Calculated properties

r²SCAN run on Cu diffusion along the Σ11 (113)[1-10] symmetric tilt grain boundary in fcc Al (remark: this method missed its lab check) finished: migration barrier of the pair of substitutional Cu and a vacancy on Al sites (along [1-10]) = 0.42 eV, migration barrier of the pair of substitutional Cu and a vacancy on Al sites (along [33-2]) = 0.70 eV, migration barrier of the Cu interstitial or interstitialcy (along [1-10]) = 1.36 eV, migration barrier of the Cu interstitial or interstitialcy (along [33-2]) = 1.52 eV
r²SCAN run on N diffusion along the coincidence interface of Cu(111) with Ta-terminated trigonal Ta2N(0001), matched at 13:9 surface cells, rotated by 13.9°, Ta2N strained by -1.2% and -1.2% (remark: this method missed its lab check; an idealized interface; some host atoms leave their sites in the lowest form) finished: energy of the interstitial N above the most stable state of N there = 0.00 eV